DFT results

We ran PBEsol ΔSCF on r²SCAN+rVV10 geometries on a C atom (in C2H4O; bonded to 3 H and C) of reacted MeCHO (turned into C2H5O2 (with OH from the slab, on Si)) on α-cristobalite SiO2(101) with 4.9 single silanols per nm² (coverage 0.61 per nm²) (remark: its lab check passed, but had no case like this; other products may be lower) and found that its binding energy Eb of the carbon 1s level with respect to the vacuum level of the surface without adsorbates (calibrated to one measured line) is 290.57 eV.

We ran PBEsol ΔSCF on r²SCAN+rVV10 geometries on a C atom (in CH3In; bonded to 3 H and In) of reacted InMe3 (split into CH3In (on O) and 2 × CH3 (on Al)) on pristine α-Al₂O₃(0001) (adsorbed at a surface density of 0.73 × 10¹⁴ per cm²) (remark: its lab check passed, but had no case like this; other products may be lower) and found that its binding energy Eb of the carbon 1s level with respect to the vacuum level of the surface without adsorbates (calibrated to one measured line) is 289.33 eV.

When a C atom (in C5H4; bonded to 2 C, and to 3 Ru of the surface) of the adsorbed product of the step C5H5* → C5H4* + H* (earlier: Cp is adsorbed alone) on bare (0001)-oriented ruthenium surface (adsorbed at a surface density of 0.99 × 10¹⁴ per cm²) is calculated with RPBE ΔSCF on r²SCAN+rVV10 geometries (remark: its lab check passed, but had no case like this; the product may have lower forms), the binding energy Eb of the carbon 1s level with respect to the Fermi energy after calibration to one experimental line is 283.79 eV.

We ran PBEsol ΔSCF on r²SCAN+rVV10 geometries on a C atom (bonded to H and 2 C, and to Ir of the surface) of intact adsorbed hexafluoroacetylacetone (enol) on Ir(111)-(2×2)-O (θ = 1/4, fcc sites) (adsorbed at a surface density of 0.98 × 10¹⁴ per cm²) (remark: its lab check passed, but had no case like this; a bond of the surface opens) and found that its binding energy Eb of the carbon 1s level with respect to the Fermi energy after calibration to one experimental line is 284.14 eV.

We ran r²SCAN ΔSCF on r²SCAN+rVV10 geometries on a C atom (in CH3; bonded to 3 H, and to 3 Mo of the surface) of reacted AlMe2Cl (split into CH3AlCl (on Mo and O) and CH3 (on Mo)) on Mo(110) with one threefold-site O atom per two top-layer Mo atoms (2×1 periodicity) (adsorbed at a surface density of 0.89 × 10¹⁴ per cm²) (remark: its lab check passed, but had no case like this; other products may be lower) and found that its binding energy Eb of the carbon 1s level with respect to the Fermi energy after calibration to one experimental line is 283.73 eV.